Computed values

| crystal | system | theory | remark | result |
|---|---|---|---|---|
| hydrogenated amorphous silicon carbonitride (SiCN:H) with 21% H (modelled as Si46N32C26H28) | reaction Si-C + NH3 → Si-NH2 + H-C of one molecule with one Si-C bond, at one 1.91 Å bond picked as typical, with the attacked Si bonded to 2 N and 2 C, and the leaving C to 4 Si at angles of 98°, 118° and 137° to the bond, in the product | r2SCAN+rVV10 | the glass is a bond-switching model; other bonds change too | Bader atomic charge Q of the attacked silicon centre 2.87 e; Bader charge of the leaving carbon -2.10 e; net Bader charge on the reacting molecule's N -1.63 e; transferred-H Bader charge -0.02 e |
| fluorosilicate glass (SiOF) with 7% F (modelled as Si36F8O68) | reaction Si-F + NH3 → Si-NH2 + HF of one molecule with one Si-F bond, at one 1.58 Å bond picked for a low transition state, with the attacked Si bonded to F at 1.58, O at 1.60, O at 1.61 and O at 1.62 Å, and the leaving F to Si at 1.58 Å, the 2nd of 2 such, in the product | r2SCAN+rVV10 | the glass is a bond-switching model | Bader atomic charge Q of the attacked silicon centre 3.23 e; net Bader charge on the reacting molecule's N -1.65 e |
| amorphous SiBCN with 8% H (modelled as Si28B24N54C8H10) | reaction Si-C + H2 → Si-H + H-C of one molecule with one Si-C bond, at one 1.9 Å bond picked as typical, with the attacked Si bonded to 2 N and 2 C, and the leaving C to 2 B and 2 Si at angles of 95°, 115° and 130° to the bond, at the transition state | r2SCAN+rVV10 | the glass is a bond-switching model; other bonds change too | Bader atomic charge Q of the attacked silicon centre 2.94 e; Bader charge of the leaving carbon -2.41 e; QTAIM charge of the molecule's attacking H atom -0.44 e; transferred-H Bader charge 0.10 e |
| amorphous Hf2Si2O5N2 network | reaction Si-N + HF → Si-F + H-N of one molecule with one Si-N bond, at one 1.7 Å bond picked as typical, with the attacked Si bonded to 2 O and 2 N, and the leaving N to 3 Si at angles of 122° and 123° to the bond, in the product | r2SCAN+rVV10 | a learned potential made the glass; the attacked bond doesn't fully break | Bader atomic charge Q of the attacked silicon centre 3.20 e; Bader charge of the leaving nitrogen -2.03 e; net Bader charge on the reacting molecule's F -0.88 e; transferred-H Bader charge 0.47 e |
| a-SiC:H with 42 at.% H (modeled as Si40C44H60) | reaction Si-C + HF → Si-F + H-C of one molecule with one Si-C bond, at one 1.9 Å bond picked for a low transition state, with the attacked Si bonded to 4 C, and the leaving C to 4 Si at angles of 86°, 121° and 122° to the bond, at the transition state | r2SCAN+rVV10 | the glass is a bond-switching model | Bader atomic charge Q of the attacked silicon centre 2.77 e; Bader charge of the leaving carbon -2.49 e; net Bader charge on the reacting molecule's F -0.80 e; transferred-H Bader charge 0.38 e |
| amorphous SiOCN network in which 11% of the atoms are hydrogen (simulation cell Si40O40N18C10H14) | reaction Si-O + NH3 → Si-NH2 + H-O of one molecule with one Si-O bond, at one 1.68 Å bond picked for a low transition state, with the attacked Si bonded to 2 O, 1 N and 1 C, and the leaving O to 2 Si at an angle of 153° to the bond, in the product | r2SCAN+rVV10 | the glass is a bond-switching model | Bader atomic charge Q of the attacked silicon centre 3.04 e; Bader charge of the leaving oxygen -1.45 e; net Bader charge on the reacting molecule's N -1.66 e; transferred-H Bader charge 0.64 e |
| amorphous carbon-doped silicon oxide (SiCOH) with a methyl/Si molar ratio of unity (represented by Si22C22O33H66) | reaction Si-O + HCl → Si-Cl + H-O of one molecule with one Si-O bond, at one 1.65 Å bond picked for a low product, with the attacked Si bonded to 3 O and 1 C, and the leaving O to 2 Si at an angle of 128° to the bond, with the molecule beside it, before it reacts | r2SCAN+rVV10 | the glass is a bond-switching model | Bader atomic charge Q of the attacked silicon centre 3.14 e; Bader charge of the leaving oxygen -1.64 e; net Bader charge on the reacting molecule's Cl -0.36 e; transferred-H Bader charge 0.35 e |
| amorphous MgSiO3 network | reaction Si-O + NH3 → Si-NH2 + H-O of one molecule with one Si-O bond, prior to gas exposure, at one typical 1.63 Å bond between the Si to be attacked (bound to 4 O) and the leaving O (bound to 2 Si, bond angle 125°) | r2SCAN+rVV10 | a learned potential made the glass | Bader atomic charge Q of the attacked silicon centre 3.23 e; Bader charge of the leaving oxygen -1.65 e |